{"formula": "MgHgO2", "sg": "R-3m, no. 166", "case": "carriers: electrons, per-atom: 0.1", "xc": "DFT-PBEsol", "superconducting transition temperature at a doping of 0.1 electrons per atom [K]": 4.8, "superconducting transition temperature from anisotropic theory with 0.1 added electrons per atom [K]": 6.4, "λ at an electron doping of 0.1 e/atom": 0.65, "ω_log at an electron doping of 0.1 e/atom [meV]": 17.4}